First-principles data

transition-state theory on HSE06-D3(BJ)//r2SCAN+rVV10 run on a-SiO2 slab with 4.1 surface OH per nm², reaction [C2H3O2]* + AlMe3 → Me* + [C2H3O2]AlMe2 (AlMe3 = trimethylaluminium) at a full inhibitor layer of acetic acid (bound by AcOH + OH* → C2H3O2* + H2O; 3.4 per nm²), less one molecule per cell,, A = 1.45 nm², P = 10 Pa (remark: not checked against measurements; from a constrained structure, not a true saddle; one patch of a glass that a learned potential made; the slab has a lower form; with estimated vibrations) finished: log10 of the site-normalised net rate (s⁻¹) at 150 °C, parallel reactions not considered = -2.4, log10 of the site-normalised net rate (s⁻¹) at 250 °C, parallel reactions not considered = -2.2, log10 of the site-normalised net rate (s⁻¹) at 350 °C, parallel reactions not considered = -2.0
transition-state theory on rev-vdW-DF2//r2SCAN+rVV10 run on a-Al2O3 slab with 7.2 surface OH per nm², reaction O-H* + Mo(NtBu)2(NMe2)2 → O-Mo(NtBu)2(NMe2)* + HNMe2 (Mo(NtBu)2(NMe2)2 = bis(tert-butylimido)bis(dimethylamido)molybdenum) at a full inhibitor layer of (dimethylamino)trimethylsilane (bound by SiMe3(NMe2) + H* → SiC3H9* + C2H7N; 2.7 per nm²), less one molecule per cell,, A = 1.11 nm², P = 10 Pa (remark: not checked against measurements; a surface atom is drawn up, over an unknown barrier; crowded by its periodic images; from a constrained structure, not a true saddle; one patch of a glass that a learned potential made; the slab has a lower form; the true top may be higher; with estimated vibrations) finished: log10 of the site-normalised net rate (s⁻¹) at 150 °C, parallel reactions not considered = -6.6, log10 of the site-normalised net rate (s⁻¹) at 250 °C, parallel reactions not considered = -6.5, log10 of the site-normalised net rate (s⁻¹) at 350 °C, parallel reactions not considered = -6.3
transition-state theory on ωB97M-V//r2SCAN+rVV10 run on a-InGaZnO4 slab with 6.9 surface OH per nm², reaction MoO2Cl2 → MoO2Cl* + Cl*, A = 1.16 nm², P = 10 Pa (remark: r2SCAN+rVV10 missed its lab check on sticking probabilities; no saddle was found; one patch of a glass that a learned potential made; the adsorbed molecule has a nearly broken bond; the product can fall back, so it assumes a further step that takes 1 s; the slab has a lower form) finished: log10 of the site-normalised net rate (s⁻¹) at 150 °C, parallel reactions not considered = 4.3, log10 of the site-normalised net rate (s⁻¹) at 250 °C, parallel reactions not considered = 4.2, log10 of the site-normalised net rate (s⁻¹) at 350 °C, parallel reactions not considered = 4.0, log10 of the site-normalised net rate (s⁻¹) at 450 °C, parallel reactions not considered = 2.1
transition-state theory on ωB97M-V//r2SCAN+rVV10 run on Si(100)-(2×1):H with one H per dimer atom, reaction Si-H* + Si2Cl6 → Si-Cl* + SiH(SiCl3)Cl2, A = 1.18 nm², P = 10 Pa (remark: r2SCAN+rVV10 missed its lab check on sticking probabilities) finished: log10 of the site-normalised net rate (s⁻¹) at 150 °C, parallel reactions not considered = -14.1, log10 of the site-normalised net rate (s⁻¹) at 250 °C, parallel reactions not considered = -11.5, log10 of the site-normalised net rate (s⁻¹) at 350 °C, parallel reactions not considered = -9.8, log10 of the site-normalised net rate (s⁻¹) at 450 °C, parallel reactions not considered = -8.5
transition-state theory on r2SCAN+rVV10 run on amorphous TiO2 with 4.1 OH per nm², reaction [C4H9S]* + Ru(EtCp)2 → EtCp* + [C4H9S]Ru(EtCp) (Ru(EtCp)2 = bis(ethylcyclopentadienyl)ruthenium) at a full inhibitor layer of butanethiol (bound by BuSH + OH* → C4H9S* + H2O; 2.7 per nm²), less one molecule per cell,, 1.46 nm² cell, gas at 10 Pa (remark: not checked against measurements; a higher saddle may lie on the way; from a constrained structure, not a true saddle; one patch of a glass that a learned potential made; the constraint may raise the top; the products lie above the transition state; with estimated vibrations) finished: log10 of the site-normalised net rate (s⁻¹) at 150 °C, parallel reactions not considered = -17.2, log10 of the site-normalised net rate (s⁻¹) at 250 °C, parallel reactions not considered = -14.2, log10 of the site-normalised net rate (s⁻¹) at 350 °C, parallel reactions not considered = -12.2
transition-state theory on ωB97M-V//r2SCAN+rVV10 run on β-Si3N4(0001) with mixed OH/NH termination (6.0 and 6.0 groups per nm², respectively), reaction O-H* + Ru(PhEt)(Et-chd) → O-Ru(Et-chd)(PhEt·H)* (Ru(PhEt)(Et-chd) = (1-ethyl-1,4-cyclohexadiene)(ethylbenzene)ruthenium), A = 1.50 nm², P = 10 Pa (remark: r2SCAN+rVV10 missed its lab check on sticking probabilities; a lower path may exist; the product can fall back, so it assumes a further step that takes 1 s; the slab has a lower form; with estimated vibrations) finished: log10 of the site-normalised net rate (s⁻¹) at 150 °C, parallel reactions not considered = -14.5, log10 of the site-normalised net rate (s⁻¹) at 250 °C, parallel reactions not considered = -14.8, log10 of the site-normalised net rate (s⁻¹) at 350 °C, parallel reactions not considered = -15.1, log10 of the site-normalised net rate (s⁻¹) at 450 °C, parallel reactions not considered = -15.2
transition-state theory on optB88-vdW//r2SCAN+rVV10 run on clean (110) facet of W, reaction Mo(CO)6 → Mo(CO)5* + CO* at a full inhibitor layer of 3-hexyne (bound by hexyne → C6H9* + ½ H2; 3.4 per nm²), A = 1.48 nm², P = 10 Pa (remark: not checked against measurements; a structure isn't fully relaxed; from a constrained structure, not a true saddle; other bonds change too; the product can fall back, so it assumes a further step that takes 1 s; with estimated vibrations) finished: log10 of the site-normalised net rate (s⁻¹) at 150 °C, parallel reactions not considered = -28.3, log10 of the site-normalised net rate (s⁻¹) at 250 °C, parallel reactions not considered = -23.5, log10 of the site-normalised net rate (s⁻¹) at 350 °C, parallel reactions not considered = -21.4
transition-state theory on optB88-vdW//r2SCAN+rVV10 run on clean (111) facet of Cu, reaction RuCp2 → C10H9Ru* + H* (by C-H scission; RuCp2 = bis(cyclopentadienyl)ruthenium) at a full inhibitor layer of acetic acid (bound by AcOH → C2H3O2* + ½ H2; 6.7 per nm²), less one molecule per cell,, A = 1.48 nm², P = 10 Pa (remark: not checked against measurements; an unconfirmed saddle; assumes that the H is carried off; the inhibitors move aside, over an unknown barrier; with estimated vibrations) finished: log10 of the site-normalised net rate (s⁻¹) at 150 °C, parallel reactions not considered = -22.9, log10 of the site-normalised net rate (s⁻¹) at 250 °C, parallel reactions not considered = -18.5, log10 of the site-normalised net rate (s⁻¹) at 350 °C, parallel reactions not considered = -15.4
transition-state theory on ωB97M-V//r2SCAN+rVV10 run on a-HfO2 slab with 6.7 surface OH per nm², reaction O-H* + HfCp(NMe2)3 → O-Hf(C5H5)(NMe2)2* + HNMe2 (HfCp(NMe2)3 = (cyclopentadienyl)tris(dimethylamido)hafnium) at a full inhibitor layer of bis(dimethylamino)dimethylsilane (bound by SiMe2(NMe2)2 + H* → SiC4H12N* + C2H7N; 1.7 per nm²), less one molecule per cell,, A = 1.19 nm², P = 10 Pa (remark: not checked against measurements; from a constrained structure, not a true saddle; one patch of a glass that a learned potential made; with estimated vibrations) finished: log10 of the site-normalised net rate (s⁻¹) at 150 °C, parallel reactions not considered = 2.7, log10 of the site-normalised net rate (s⁻¹) at 250 °C, parallel reactions not considered = 2.8, log10 of the site-normalised net rate (s⁻¹) at 350 °C, parallel reactions not considered = 1.3
transition-state theory on rev-vdW-DF2//r2SCAN+rVV10 run on bare TiN(100), reaction [C4H10O3Si]H* + MoCl5 → [C4H10O3Si]MoCl4* + HCl at a full inhibitor layer of butyltrihydroxysilane (bound by Si(nBu)(OH)3 → SiC4H11O3* + ½ H2; 5.6 per nm²), less one molecule per cell,, 1.78 nm² cell, gas at 10 Pa (remark: not checked against measurements; the adsorbed precursor is ionized, so this holds only at about one per cell; with estimated vibrations) finished: log10 of the site-normalised net rate (s⁻¹) at 250 °C, parallel reactions not considered = -10.1, log10 of the site-normalised net rate (s⁻¹) at 400 °C, parallel reactions not considered = -8.3, log10 of the site-normalised net rate (s⁻¹) at 550 °C, parallel reactions not considered = -7.2
transition-state theory on optB88-vdW//r2SCAN+rVV10 run on a-Si2N2O with mixed termination (1.7 NH2 + 3.4 OH + 3.4 NH per nm²), reaction N-H* + Si3H8 → N-SiH2(SiH3)* + SiH4, A = 1.18 nm², P = 10 Pa (remark: r2SCAN+rVV10 missed its lab check on sticking probabilities; its edge-sharing tetrahedra may be unusually reactive; one patch of a glass that a learned potential made; the slab has a lower form; with estimated vibrations) finished: log10 of the site-normalised net rate (s⁻¹) at 150 °C, parallel reactions not considered = -13.2, log10 of the site-normalised net rate (s⁻¹) at 250 °C, parallel reactions not considered = -10.9, log10 of the site-normalised net rate (s⁻¹) at 350 °C, parallel reactions not considered = -9.3, log10 of the site-normalised net rate (s⁻¹) at 450 °C, parallel reactions not considered = -8.2
transition-state theory on rev-vdW-DF2//r2SCAN+rVV10 run on clean (0001) facet of Ru, reaction Ru(tmm)(CO)3 → C7H5O3Ru* + H* (by C-H scission; Ru(tmm)(CO)3 = tricarbonyl(trimethylenemethane)ruthenium) at a full inhibitor layer of 3-hexyne (bound by hexyne → C6H9* + ½ H2; 3.2 per nm²), A = 1.57 nm², P = 10 Pa (remark: not checked against measurements; assumes that the H is carried off; the inhibitors move aside, over an unknown barrier; with estimated vibrations) finished: log10 of the site-normalised net rate (s⁻¹) at 150 °C, parallel reactions not considered = -20.9, log10 of the site-normalised net rate (s⁻¹) at 250 °C, parallel reactions not considered = -17.2, log10 of the site-normalised net rate (s⁻¹) at 350 °C, parallel reactions not considered = -14.6
transition-state theory on rev-vdW-DF2//r2SCAN+rVV10 run on Cu2O(100) with 5.6 bridging OH per nm² (a model of copper's native oxide), reaction [C2H3O2]* + Ru(tmm)(CO)3 → [C2H3O2]Ru(tmm)(CO)2* + CO (Ru(tmm)(CO)3 = tricarbonyl(trimethylenemethane)ruthenium) at a full inhibitor layer of acetic acid (bound by AcOH + OH* → C2H3O2* + H2O; 5.6 per nm²), less one molecule per cell,, 1.43 nm² cell, gas at 10 Pa (remark: not checked against measurements; an unconfirmed saddle; with estimated vibrations) finished: log10 of the site-normalised net rate (s⁻¹) at 150 °C, parallel reactions not considered = -20.2, log10 of the site-normalised net rate (s⁻¹) at 250 °C, parallel reactions not considered = -16.6, log10 of the site-normalised net rate (s⁻¹) at 350 °C, parallel reactions not considered = -14.1
transition-state theory on HSE06-D3(BJ)//r2SCAN+rVV10 run on amorphous WO3 with 4.1 OH per nm² (a model of tungsten's native oxide), reaction O-H* + MoCl5 → O-MoCl4* + HCl at a full inhibitor layer of bis(dimethylamino)dimethylsilane (bound by SiMe2(NMe2)2 + 2 H* → SiC4H13N* + C2H7N; 2.0 per nm²), less one molecule per cell,, 1.46 nm² cell, gas at 10 Pa (remark: not checked against measurements; a product has no bond to the surface, and might desorb; a structure isn't fully relaxed; a surface atom is drawn up, over an unknown barrier; from a constrained structure, not a true saddle; one patch of a glass that a learned potential made; with estimated vibrations) finished: log10 of the site-normalised net rate (s⁻¹) at 250 °C, parallel reactions not considered = 4.1, log10 of the site-normalised net rate (s⁻¹) at 400 °C, parallel reactions not considered = 4.1, log10 of the site-normalised net rate (s⁻¹) at 550 °C, parallel reactions not considered = 4.0
transition-state theory on rev-vdW-DF2//r2SCAN+rVV10 run on non-crystalline Ta2O5 with 4.7 OH groups per square nanometre and Ru(CO)3(tmm·H) grafted onto O by reaction of Ru(tmm)(CO)3 with a surface O-H group, reaction Ru(CO)3(tmm·H)* + H2 → RuH(CO)3* + tmm·H2, A = 1.27 nm², P = 10 Pa (remark: not checked against measurements; one patch of a glass that a learned potential made; the slab has a lower form; with estimated vibrations) finished: log10 of the site-normalised net rate (s⁻¹) at 150 °C, parallel reactions not considered = -10.5, log10 of the site-normalised net rate (s⁻¹) at 250 °C, parallel reactions not considered = -8.0, log10 of the site-normalised net rate (s⁻¹) at 350 °C, parallel reactions not considered = -6.2, log10 of the site-normalised net rate (s⁻¹) at 450 °C, parallel reactions not considered = -5.0
transition-state theory on rev-vdW-DF2//r2SCAN+rVV10 run on bare Mo(110), reaction TaCl5 → TaCl4* + Cl* at a full inhibitor layer of aniline (bound by aniline → C6H6N* + ½ H2; 2.6 per nm²), less one molecule per cell,, 1.54 nm² cell, gas at 10 Pa (remark: not checked against measurements; the product can fall back, so it assumes a further step that takes 1 s; with estimated vibrations) finished: log10 of the site-normalised net rate (s⁻¹) at 250 °C, parallel reactions not considered = -4.6, log10 of the site-normalised net rate (s⁻¹) at 400 °C, parallel reactions not considered = -3.6, log10 of the site-normalised net rate (s⁻¹) at 550 °C, parallel reactions not considered = -2.9
transition-state theory on rev-vdW-DF2//r2SCAN+rVV10 run on clean (0001) facet of Co, reaction CoCp2 → C10H9Co* + H* (by C-H scission; CoCp2 = bis(cyclopentadienyl)cobalt) at a full inhibitor layer of (dimethylamino)trimethylsilane (bound by SiMe3(NMe2) → SiC5H14N* + ½ H2; 2.0 per nm²), less one molecule per cell,, A = 1.47 nm², P = 10 Pa (remark: not checked against measurements; assumes that the H is carried off; its electronic state is in doubt; with estimated vibrations) finished: log10 of the site-normalised net rate (s⁻¹) at 150 °C, parallel reactions not considered = 4.3, log10 of the site-normalised net rate (s⁻¹) at 250 °C, parallel reactions not considered = 4.2, log10 of the site-normalised net rate (s⁻¹) at 350 °C, parallel reactions not considered = 4.2